Relaxed structures from a DFT study of Nb on Si's site at the Si core of the 90° Shockley partial in SiC (F-43m)

They can include metastable forms and reference structures, such as a clean host or a free molecule. Learned potentials proposed many of the starting structures, and made any amorphous part.

The defect in the dipole's cell (C288NbSi287, charge +2, net moment 1 μB), relaxed in r2SCAN:
576
Lattice="15.0888 -15.1411 0.0158 16.9147 15.1411 -0.0209 0 0 12.3218" pbc="T T T"
Si 17.446 -12.278 0.013
C 12.055 -10.418 0.011
Si 13.836 -9.782 0.01
C 8.445 -7.885 0.017
C 13.825 -7.885 0.006
Si 15.61 -7.255 0.005
C 15.648 -5.363 0.004
C 20.928 -5.378 0.005
Si 22.702 -4.784 0.021
Si 6.593 -4.728 0.014
C 22.755 -2.9 0.023
C 27.845 -2.918 0.007
C 6.412 -2.822 0.012
Si 2.857 -2.193 0.014
Si 14.056 -2.201 0
C 2.609 -0.305 0.034
C 14.296 -0.316 -0.001
Si 0.799 0.324 0.005
Si 5.978 0.421 0.02
C 16.277 2.211 -0.005
C 27.267 2.156 0.006
Si 18.082 2.844 -0.007
Si 29.042 2.825 -0.006
Si 12.825 2.899 -0.002
C 18.152 4.733 -0.001
C 23.549 4.681 0.029
C 12.864 4.761 0.004
Si 25.352 5.322 0.005
Si 14.63 5.378 0.001
Si 19.949 5.352 0.004
C 9.339 7.243 -0.004
C 14.634 7.253 0.005
C 19.965 7.252 0.002
Si 11.104 7.854 0.018
Si 16.399 7.887 -0.001
Si 21.752 7.877 0.008
C 11.081 9.714 0.046
C 16.361 9.773 -0.004
C 21.725 9.784 -0.002
Si 12.827 10.355 0.005
Si 18.123 10.407 -0.007
C 18.024 12.298 -0.014
Si 14.468 12.906 -0.017
Si 10.917 0.491 0.132
Si 23.544 2.753 0.065
Si 24.524 -2.324 0.17
C 25.057 -0.501 0.606
Si 8.806 0.525 1.185
C 26.59 -0.495 1.316
C 13.051 -12.937 1.548
C 14.737 -10.407 1.55
C 20.025 -10.355 1.534
Si 16.502 -9.768 1.549
C 11.134 -7.893 1.549
C 16.492 -7.883 1.545
C 21.775 -7.877 1.538
Si 12.934 -7.262 1.548
Si 23.546 -7.288 1.549
Si 18.261 -7.246 1.544
C 12.973 -5.357 1.548
C 18.294 -5.366 1.542
C 7.557 -5.297 1.549
Si 9.391 -4.707 1.529
Si 14.781 -4.733 1.545
Si 20.069 -4.75 1.544
C 20.152 -2.867 1.538
C 9.509 -2.777 1.544
C 14.89 -2.838 1.547
Si 11.398 -2.164 1.546
Si 16.708 -2.204 1.537
C 22.171 -0.381 1.488
C 16.938 -0.317 1.523
Si 18.766 0.313 1.496
Si 30.17 0.311 1.513
C 3.251 2.235 1.536
C 13.646 2.218 1.538
C 18.96 2.2 1.527
C 8.444 2.33 1.468
Si 20.796 2.804 1.533
Si 4.963 2.926 1.524
Si 15.428 2.852 1.538
Si 10.203 2.955 1.522
C 15.494 4.736 1.541
C 20.846 4.71 1.542
C 26.244 4.663 1.54
C 10.218 4.796 1.536
Si 6.691 5.413 1.508
Si 11.99 5.385 1.542
Si 17.275 5.369 1.54
C 17.289 7.259 1.54
C 22.668 7.252 1.55
Si 13.748 7.874 1.546
Si 19.069 7.889 1.541
C 13.713 9.748 1.548
C 19.038 9.786 1.536
Si 15.461 10.395 1.537
Si 20.813 10.427 1.54
C 15.369 12.28 1.525
Si 17.103 12.93 1.526
C 16.888 14.821 1.522
Si 14.809 -12.295 1.552
Si 11.132 -9.813 1.553
Si 7.546 -7.245 1.561
C 23.543 -5.444 1.558
Si 25.292 -4.837 1.624
C 3.802 -2.813 1.566
Si 21.927 -2.271 1.552
Si 26.965 -2.33 1.555
Si 5.563 -2.135 1.593
C 11.757 -0.304 1.584
C 5.321 -0.247 1.615
Si 13.509 0.331 1.553
Si 3.457 0.354 1.569
Si 26.268 2.722 1.552
Si 22.654 5.324 1.568
C 11.988 7.243 1.555
C 25.264 -2.995 1.714
C 24.383 2.106 1.656
Si 23.92 0.231 1.868
C 9.095 -0.278 2.906
C 29.277 -0.338 3.012
Si 21.343 0.269 3.018
Si 27.399 0.262 2.963
Si 7.568 2.963 3.017
C 7.577 4.808 3.042
C 15.712 -12.926 3.092
Si 17.456 -12.28 3.096
C 12.051 -10.426 3.09
C 17.393 -10.399 3.089
Si 13.833 -9.786 3.088
Si 19.143 -9.75 3.084
C 8.444 -7.888 3.098
C 13.826 -7.89 3.087
C 19.131 -7.882 3.084
Si 10.243 -7.252 3.091
Si 15.61 -7.257 3.085
Si 20.894 -7.268 3.08
C 15.65 -5.367 3.084
C 20.905 -5.414 3.084
C 10.272 -5.325 3.086
Si 22.671 -4.843 3.091
Si 12.098 -4.719 3.091
Si 17.437 -4.733 3.082
Si 6.652 -4.644 3.096
C 22.677 -3.018 3.088
C 27.848 -2.904 3.102
C 12.198 -2.815 3.108
C 17.54 -2.846 3.079
C 6.651 -2.665 3.088
Si 2.853 -2.197 3.099
Si 14.05 -2.197 3.094
Si 19.332 -2.222 3.076
Si 8.614 -2.11 3.053
C 2.627 -0.305 3.098
C 14.301 -0.311 3.104
C 19.547 -0.334 3.055
Si 0.816 0.326 3.076
Si 16.114 0.326 3.081
Si 10.874 0.353 3.08
C 11.013 2.237 3.056
C 16.284 2.212 3.076
C 21.658 2.157 3.096
C 27.242 2.161 3.065
C 5.818 2.357 3.067
Si 18.089 2.843 3.072
Si 29.03 2.815 3.061
Si 12.792 2.86 3.07
C 12.845 4.735 3.081
C 18.158 4.736 3.077
C 23.545 4.68 3.129
Si 25.352 5.32 3.088
Si 9.34 5.407 3.071
Si 14.62 5.365 3.08
Si 19.957 5.357 3.082
C 14.628 7.244 3.084
C 9.338 7.254 3.081
C 19.977 7.265 3.08
Si 11.107 7.85 3.1
Si 16.396 7.882 3.08
Si 21.771 7.901 3.086
C 11.091 9.699 3.129
C 16.359 9.77 3.077
C 21.765 9.831 3.076
Si 12.826 10.358 3.094
Si 18.121 10.406 3.075
C 18.02 12.296 3.069
Si 14.462 12.915 3.057
Si 6.005 0.513 3.21
Si 23.533 2.754 3.186
Si 24.358 -2.348 3.266
C 23.845 -0.514 3.73
Si 8.11 0.527 4.245
C 22.306 -0.501 4.403
C 26.733 -0.382 4.548
C 8.432 2.327 4.549
C 13.037 -12.941 4.623
Si 14.803 -12.301 4.629
C 14.734 -10.411 4.629
C 20.028 -10.358 4.631
Si 11.151 -9.791 4.632
Si 16.5 -9.772 4.628
C 11.145 -7.883 4.627
C 16.489 -7.887 4.626
C 21.777 -7.877 4.621
Si 12.94 -7.258 4.627
Si 18.258 -7.25 4.623
Si 23.547 -7.279 4.637
Si 7.544 -7.24 4.638
C 12.98 -5.359 4.625
C 18.29 -5.373 4.623
C 23.545 -5.428 4.644
C 7.553 -5.301 4.634
Si 20.064 -4.764 4.622
Si 9.37 -4.681 4.628
Si 14.785 -4.735 4.625
C 20.139 -2.891 4.619
C 3.812 -2.827 4.626
C 14.898 -2.843 4.627
C 9.414 -2.744 4.634
Si 21.91 -2.328 4.61
Si 26.959 -2.273 4.632
Si 11.312 -2.172 4.649
Si 16.711 -2.205 4.621
Si 5.578 -2.148 4.634
C 16.938 -0.318 4.62
Si 13.46 0.344 4.636
Si 18.746 0.317 4.602
Si 30.148 0.307 4.571
C 3.254 2.233 4.624
C 13.631 2.221 4.618
C 18.947 2.206 4.616
Si 20.776 2.819 4.62
Si 26.338 2.802 4.638
Si 4.971 2.921 4.62
Si 10.187 2.913 4.584
Si 15.427 2.851 4.614
C 15.491 4.735 4.62
C 20.839 4.721 4.627
C 26.279 4.708 4.623
C 10.213 4.768 4.606
Si 22.647 5.338 4.649
Si 6.694 5.41 4.594
Si 11.983 5.374 4.621
Si 17.276 5.367 4.618
C 11.986 7.235 4.637
C 17.289 7.256 4.619
C 22.665 7.26 4.631
Si 13.747 7.868 4.625
Si 19.07 7.886 4.62
C 13.716 9.74 4.627
C 19.039 9.782 4.614
Si 15.46 10.396 4.616
Si 20.815 10.421 4.615
C 15.367 12.285 4.603
Si 17.104 12.931 4.605
C 16.887 14.823 4.587
Si 25.301 -4.825 4.683
C 25.278 -2.975 4.739
C 5.19 -0.28 4.691
C 11.579 -0.28 4.677
Si 3.421 0.345 4.653
C 24.556 2.14 4.741
Si 24.988 0.257 4.954
C 7.886 -0.282 5.985
Si 21.516 0.26 6.047
Si 8.337 -2.156 6.101
C 19.635 -0.337 6.101
C 29.359 -0.341 6.126
Si 27.565 0.261 6.082
C 21.69 2.158 6.137
C 5.873 2.266 6.149
C 11.047 2.333 6.149
Si 7.581 2.949 6.098
C 7.577 4.795 6.129
Si 9.343 5.393 6.146
C 18.031 12.299 6.147
Si 14.467 12.906 6.144
C 15.708 -12.926 6.171
Si 17.452 -12.279 6.173
C 12.055 -10.421 6.172
C 17.393 -10.395 6.169
Si 13.836 -9.783 6.171
Si 19.143 -9.735 6.163
C 8.444 -7.883 6.179
C 13.827 -7.888 6.168
C 19.137 -7.866 6.163
Si 10.244 -7.253 6.166
Si 15.611 -7.257 6.166
Si 20.905 -7.249 6.161
C 15.651 -5.366 6.165
C 20.929 -5.379 6.166
C 10.278 -5.336 6.153
Si 22.702 -4.784 6.182
Si 6.603 -4.698 6.173
Si 12.099 -4.727 6.162
Si 17.439 -4.733 6.163
C 22.755 -2.9 6.184
C 27.844 -2.918 6.168
C 6.536 -2.795 6.169
C 12.202 -2.829 6.161
C 17.547 -2.844 6.16
Si 2.872 -2.195 6.173
Si 14.046 -2.204 6.162
Si 19.345 -2.22 6.152
C 2.62 -0.307 6.192
C 14.285 -0.316 6.162
Si 0.805 0.323 6.164
Si 16.098 0.325 6.151
Si 6.048 0.387 6.19
Si 10.968 0.506 6.241
C 16.274 2.212 6.157
C 27.267 2.155 6.166
Si 18.082 2.845 6.154
Si 23.544 2.754 6.226
Si 29.041 2.824 6.155
Si 12.824 2.9 6.155
C 18.152 4.734 6.16
C 23.549 4.682 6.19
C 12.858 4.759 6.163
Si 25.351 5.325 6.166
Si 14.628 5.378 6.161
Si 19.95 5.355 6.165
C 9.34 7.242 6.157
C 14.633 7.252 6.165
C 19.967 7.255 6.163
Si 11.104 7.854 6.179
Si 16.4 7.887 6.16
Si 21.756 7.886 6.168
C 11.081 9.713 6.207
C 16.363 9.774 6.157
C 21.735 9.794 6.158
Si 12.827 10.355 6.166
Si 18.126 10.409 6.154
Si 24.524 -2.324 6.33
C 25.057 -0.501 6.767
Si 8.744 0.527 7.402
C 26.59 -0.495 7.477
C 9.416 -2.744 7.604
C 22.172 -0.381 7.649
C 8.438 2.324 7.635
C 13.051 -12.938 7.707
Si 14.809 -12.296 7.711
C 14.738 -10.408 7.71
C 20.028 -10.36 7.692
Si 11.132 -9.814 7.712
Si 16.502 -9.769 7.708
C 11.135 -7.896 7.706
C 16.492 -7.884 7.706
C 21.775 -7.878 7.698
Si 12.935 -7.263 7.707
Si 23.546 -7.289 7.71
Si 7.544 -7.239 7.72
Si 18.261 -7.247 7.704
C 12.974 -5.359 7.705
C 18.295 -5.367 7.703
C 23.543 -5.445 7.719
C 7.552 -5.298 7.71
Si 20.07 -4.75 7.705
Si 9.37 -4.681 7.668
Si 14.782 -4.735 7.704
C 20.153 -2.868 7.699
C 3.827 -2.809 7.718
C 14.892 -2.84 7.702
Si 21.928 -2.271 7.713
Si 26.965 -2.33 7.715
Si 11.337 -2.173 7.679
Si 16.709 -2.205 7.696
Si 5.608 -2.143 7.727
C 11.698 -0.298 7.734
C 16.935 -0.318 7.684
Si 13.495 0.342 7.707
Si 18.766 0.313 7.657
Si 30.169 0.31 7.671
Si 3.467 0.352 7.723
C 3.258 2.233 7.695
C 13.636 2.222 7.697
C 18.959 2.2 7.687
Si 26.268 2.722 7.713
Si 20.796 2.804 7.693
Si 4.972 2.918 7.679
Si 15.427 2.854 7.698
Si 10.199 2.951 7.695
C 15.491 4.737 7.701
C 20.846 4.71 7.703
C 26.244 4.663 7.7
C 10.215 4.79 7.698
Si 22.654 5.325 7.728
Si 6.691 5.413 7.668
Si 11.988 5.383 7.705
Si 17.275 5.369 7.7
C 11.987 7.24 7.716
C 17.29 7.259 7.701
C 22.668 7.253 7.711
Si 13.747 7.873 7.707
Si 19.071 7.891 7.701
C 13.713 9.747 7.709
C 19.042 9.789 7.697
Si 15.461 10.394 7.697
Si 20.819 10.43 7.697
C 15.368 12.279 7.684
Si 17.103 12.929 7.683
C 16.886 14.82 7.678
Si 25.292 -4.837 7.785
C 5.343 -0.253 7.773
C 24.384 2.106 7.817
C 25.263 -2.996 7.875
Si 23.921 0.231 8.03
C 9.089 -0.278 9.078
Si 27.399 0.262 9.124
C 15.711 -12.926 9.25
C 12.051 -10.426 9.25
C 17.392 -10.399 9.247
Si 13.833 -9.786 9.248
Si 19.142 -9.749 9.241
C 13.826 -7.89 9.247
C 19.131 -7.882 9.242
Si 10.243 -7.253 9.241
Si 15.61 -7.258 9.245
Si 20.894 -7.268 9.241
C 15.65 -5.367 9.243
C 20.905 -5.414 9.245
C 10.27 -5.323 9.222
Si 12.096 -4.718 9.241
Si 17.437 -4.734 9.242
C 22.678 -3.019 9.249
C 12.193 -2.811 9.237
C 17.541 -2.847 9.238
Si 2.851 -2.197 9.244
Si 14.045 -2.199 9.24
Si 19.332 -2.222 9.236
Si 8.604 -2.112 9.159
C 2.619 -0.305 9.245
C 19.547 -0.334 9.215
C 29.277 -0.338 9.172
Si 0.812 0.325 9.23
Si 16.105 0.327 9.237
Si 21.343 0.269 9.178
C 11.011 2.237 9.225
C 16.28 2.212 9.235
C 27.242 2.161 9.225
C 5.815 2.363 9.233
Si 18.088 2.842 9.232
Si 29.03 2.815 9.221
Si 12.791 2.86 9.239
Si 7.565 2.973 9.186
C 12.843 4.734 9.243
C 18.157 4.735 9.238
C 7.576 4.813 9.204
Si 25.352 5.319 9.247
Si 9.341 5.407 9.236
Si 14.619 5.365 9.242
Si 19.956 5.357 9.242
C 14.627 7.243 9.245
C 9.338 7.253 9.242
C 19.977 7.265 9.241
Si 16.395 7.882 9.241
Si 21.77 7.901 9.246
C 16.359 9.769 9.237
C 21.764 9.831 9.239
Si 18.12 10.405 9.234
C 18.019 12.295 9.223
Si 14.462 12.915 9.216
Si 17.454 -12.279 9.253
C 8.444 -7.888 9.257
Si 22.671 -4.843 9.252
Si 6.65 -4.646 9.255
C 27.847 -2.905 9.263
C 6.649 -2.663 9.262
C 14.276 -0.311 9.259
Si 10.862 0.358 9.265
C 21.657 2.157 9.256
Si 23.533 2.754 9.346
C 23.545 4.68 9.289
Si 11.108 7.849 9.262
C 11.091 9.699 9.289
Si 12.826 10.358 9.255
Si 24.358 -2.348 9.428
Si 5.981 0.518 9.372
C 23.845 -0.514 9.892
Si 8.081 0.547 10.396
C 22.305 -0.501 10.564
C 9.494 -2.775 10.691
C 26.734 -0.382 10.709
Si 30.148 0.308 10.731
C 8.434 2.335 10.711
C 16.887 14.824 10.745
C 13.036 -12.941 10.784
Si 14.802 -12.301 10.789
C 14.733 -10.411 10.79
C 20.023 -10.351 10.79
Si 11.151 -9.791 10.791
Si 16.5 -9.772 10.788
C 11.144 -7.88 10.784
C 16.489 -7.886 10.787
C 21.777 -7.874 10.782
Si 12.94 -7.256 10.785
Si 18.258 -7.25 10.783
Si 23.546 -7.279 10.798
Si 7.545 -7.248 10.798
C 12.978 -5.356 10.78
C 18.289 -5.373 10.784
C 23.545 -5.428 10.805
C 7.555 -5.302 10.795
Si 20.063 -4.764 10.783
Si 25.302 -4.825 10.844
Si 9.384 -4.713 10.771
Si 14.784 -4.733 10.782
C 20.138 -2.891 10.78
C 3.785 -2.831 10.779
C 14.894 -2.841 10.779
Si 21.91 -2.328 10.771
Si 26.96 -2.273 10.793
Si 11.36 -2.164 10.791
Si 16.708 -2.205 10.778
Si 5.528 -2.134 10.773
C 5.147 -0.271 10.84
C 11.58 -0.277 10.85
C 16.932 -0.318 10.775
Si 3.394 0.345 10.805
Si 13.445 0.343 10.806
Si 18.743 0.317 10.759
C 3.244 2.235 10.783
C 13.634 2.22 10.779
C 18.946 2.206 10.775
Si 15.426 2.849 10.777
Si 20.776 2.818 10.78
Si 26.338 2.802 10.798
Si 4.958 2.932 10.781
Si 10.194 2.912 10.763
C 15.491 4.734 10.781
C 20.838 4.72 10.787
C 26.279 4.708 10.783
C 10.213 4.769 10.77
Si 22.647 5.335 10.81
Si 6.691 5.413 10.757
Si 11.984 5.375 10.787
Si 17.275 5.365 10.779
C 11.986 7.235 10.798
C 17.288 7.255 10.78
C 22.665 7.258 10.792
Si 13.747 7.868 10.787
Si 19.067 7.884 10.781
C 13.715 9.74 10.788
C 19.034 9.779 10.775
Si 15.46 10.395 10.776
Si 20.807 10.418 10.773
C 15.367 12.285 10.763
Si 17.103 12.931 10.762
C 25.279 -2.975 10.9
C 24.557 2.14 10.902
Si 24.988 0.257 11.115
C 7.739 -0.179 12.127
Si 21.515 0.26 12.207
Si 27.566 0.261 12.243
C 15.704 -12.926 12.332
C 17.391 -10.394 12.33
Si 19.14 -9.732 12.325
C 19.136 -7.864 12.325
Si 10.247 -7.258 12.326
Si 20.905 -7.247 12.323
C 10.282 -5.337 12.313
Si 12.106 -4.726 12.323
Si 17.437 -4.732 12.323
C 12.215 -2.83 12.321
C 17.543 -2.843 12.32
Si 19.342 -2.219 12.312
Nb 8.336 -2.117 12.263
C 19.632 -0.337 12.26
C 29.361 -0.341 12.288
Si 16.099 0.325 12.31
C 21.689 2.158 12.298
C 5.848 2.289 12.309
C 11.065 2.337 12.314
Si 7.573 2.948 12.265
C 7.574 4.795 12.29
Si 9.341 5.394 12.308
